At the HSE06 on r2SCAN+rVV10 geometries level, vacancy-compensated HfO2:Y (space group Pca21, 12.5 at.% Y on a cation basis, 3.12% of O sites empty, dopants filling neighboring cation planes ⊥ c in turn) (no applied stress, Hf28Y4O62 supercell, polarization reversed uniformly by way of the tetragonal phase) (remark: a more distorted form of the stress-free polar phase is lower) shows a calculated band gap (at the transition state) of 5.39 eV.

At the r2SCAN level, bismuth at the coincidence-lattice interface between Cu(111) and the Al-terminated (0001) face of wurtzite-structure AlN (solute at an Cu site, 1.3 Å from the interface plane, 0.72 nm² of interface per solute atom, matching 13:9 surface unit cells, rotated 13.9°, AlN at -2.2% and -2.2% strain) (remark: not checked against measurements; an idealized interface, with no sites tried inside the AlN) shows an E_seg relative to a substitutional site in bulk Cu (negative if bound) of -0.90 eV.

At the r2SCAN+rVV10 level, SnS2 (stannic sulfide) [P-3m1, No. 164] (1T, (0001)[1-100] shear, other stresses relaxed) (remark: the indices depend on the axes' setting, which may be turned 180° about c from the usual one) shows a normal strain ε_n across the shear plane at γ = 8.6% of 1.2 %, a normal strain ε_n across the shear plane at γ = 9.2% of 1.3 %, a normal strain ε_n across the shear plane at γ = 10.5% of 1.5 % and a normal strain ε_n across the shear plane at γ = 14% of 2.1 %.

According to HISS + one-dimensional multiphonon theory with HSE06 coupling, an O self-interstitial (O_i) in HfZrO4 (hafnium zirconate) [Pc, No. 7] (total magnetization (μB): 1 for q = -1, 0 for q = -2) (remark: one charge is never the lowest (negative U); such values missed their lab check badly, and real capture can be far faster) has an electron-capture cross section of the -1 charge state at 300 K, direct multiphonon process of 5.6e-24 cm².

At the r2SCAN on HSE06 geometries level, Si on Al's site next to a vacancy of O in θ-Al2O3 [C2/m] (charge 0, spin 1/2, on the Al site with 4 O at a mean 1.77 Å and the O site with 3 Al at a mean 1.79 Å, about C1 symmetry) shows a net unpaired spin on all aluminum atoms combined of 0.54 electrons, a net unpaired spin on all oxygen atoms combined of 0.31 electrons and a net unpaired spin on all silicon atoms combined of 0.15 electrons.

According to HSE06 (partly with r2SCAN force constants) + T-matrix and Boltzmann transport, a Pb-on-Zn substitution (PbZn) in ZnInGaO4 (IGZO) [R3m, No. 160] (ordered host, 1×10²⁰ defects per cm³ in charge state +2, excluding free-carrier scattering) (remark: the same calculation in r2SCAN missed its lab check on dopants that give free carriers; the defect's scattering is probably a little low; the real, disordered material conducts heat much less well) has a mean phonon-defect scattering rate τ⁻¹ at a frequency of 0.5 THz of 0.045 ns⁻¹, a mean phonon-defect scattering rate τ⁻¹ at a frequency of 1 THz of 1.0 ns⁻¹, a mean phonon-defect scattering rate τ⁻¹ at a frequency of 1.5 THz of 12 ns⁻¹, a mean phonon-defect scattering rate τ⁻¹ at a frequency of 2 THz of 100 ns⁻¹, a mean phonon-defect scattering rate τ⁻¹ at a frequency of 3 THz of 71 ns⁻¹ and a mean phonon-defect scattering rate τ⁻¹ at a frequency of 4 THz of 71 ns⁻¹.

According to PBEsol on r2SCAN+rVV10 geometries, a shorted capacitor of polar (Pca21) HfO2 (111) between Ru(0001) electrodes (6 cation planes thick, hcp Ru strained to fit the film, abrupt single-domain model, polarization counted from cubic fluorite, with 1/2 F added for each outermost cation at its top interface, polarized away from the top interface) (remark: not checked against measurements; includes any change in the interface's reconstruction) has an energy change from the stoichiometric interface (relative to F2 at 0 K, uncorrected) of -2.96 eV per F added.

According to HSE06, an Al atom (bonded to 4 O at 1.73 to 1.83 Å; 2.3 Å from the defect's centre; 2.1 Å into the amorphous Al2O3 from the interface at the Ga face (0001) of GaN) at an O vacancy with added 2 H (charge +4; 1.7 Å into the amorphous Al2O3 from the interface at the Ga face (0001) of GaN) in a stack of Al2O3/GaN(0001) (remark: one small model of the interface; the glass has partly ordered; includes a wider rearrangement of the stack; the passivant doesn't stay bonded at the defect) has a ground-state IAO charge of Al of 1.36 e.

According to LAK on r2SCAN geometries, an O atom (bonded to 4 Zn; 3.73 Å from the defect) at interstitial H (charge -1; as a hydroxyl; nearest metals Zn at 2.5 Å, Zn at 2.5 Å, Zn at 2.5 Å, Zn at 2.6 Å and Zn at 3.1 Å) in amorphous In-Zn oxide (In:Zn = 1:5) (remark: such values missed their lab check; a learned potential made the glass; it may ionize in a larger cell; metals trap two of the electrons, and in HSE06 such forms are almost never as stable as charge +1) has a nuclear quadrupole coupling constant C_Q of ¹⁷O of 2.96 MHz.

At the r2SCAN+rVV10 level, an O3≡Si• dangling bond near the SiO2/Si0.75Ge0.25(110) interface, with the Si0.75Ge0.25 pseudomorphically strained to Si (4.3 Å into the amorphous SiO2 from interface 2, total charge 0, reaction: Si• + HCl → Si-Cl + H) (remark: one path at one site in one model; an end point may not be fully relaxed; not checked against measurements) shows a total-energy change from initial to final state of -0.84 eV.

At the optB86b-vdW on r2SCAN geometries level, Nb solute in NiSi (nickel monosilicide) [Pnma, No. 62] (element-rich limits at μ_i = μ_i(pure element) or where a vacancy formation energy reaches zero, other compounds neglected) (remark: not checked against measurements; this route is in doubt) shows an equilibrium activation energy for diffusion by the interstitial mechanism, relative to its most stable site (Ni-rich limit) of 3.96 eV and an equilibrium activation energy for diffusion by the interstitial mechanism, relative to its most stable site (Si-rich limit) of 3.96 eV.

At the transition-state theory on HSE06-D3(BJ)//r2SCAN+rVV10 level, the reaction PH2C(CH3)3(g) → PHC(CH3)3* + H* (dissociative adsorption; PHC(CH3)3 goes to the Ga atom and H to the As atom) at two bonded surface atoms (bare Ga and bare As) on clean (110) face of GaAs (1.35 nm² surface cell) (remark: r2SCAN+rVV10 missed its lab check on barriers) shows a lg(k/s⁻¹), adsorbed state → TS, at 400 °C of 2.2, a lg(k/s⁻¹), adsorbed state → TS, at 550 °C of 4.2 and a lg(k/s⁻¹), adsorbed state → TS, at 700 °C of 5.5.